We ran r²SCAN on InHf3N5 (space group C2/m) and found that its net magnetic moment μ is 0.00 Bohr magnetons per atom.

When Ti2Fe3Sb (space group P-3m1) is calculated with r²SCAN, the net magnetic moment μ is 0.71 Bohr magnetons per atom.

When CuSiO (space group P-1) is calculated with r²SCAN, the net magnetic moment μ is 0.00 Bohr magnetons per atom.

We ran r²SCAN on La4H7 (lanthanum hydride) (space group P-43m) (remark: the magnetic order is undecided) and found that its net magnetic moment μ is 0.06 Bohr magnetons per atom.

We ran r2SCAN+U on Na2GaMoO4 (sodium gallium molybdenum oxide) (space group R-3m) and found that its net magnetic moment μ is 0.00 Bohr magnetons per atom.

When Cr4Si3 (chromium silicide) (space group Pbcm) is calculated with r²SCAN, the net magnetic moment μ is 0.01 Bohr magnetons per atom.

We ran r2SCAN+U on Fe2GaVO6 (iron gallium vanadium oxide) (space group P1) (remark: the magnetic order is undecided) and found that its net magnetic moment μ is 0.00 Bohr magnetons per atom.

When GeSe3 (space group C222_1) is calculated with r2SCAN+rVV10, the net magnetic moment μ is 0.00 Bohr magnetons per atom.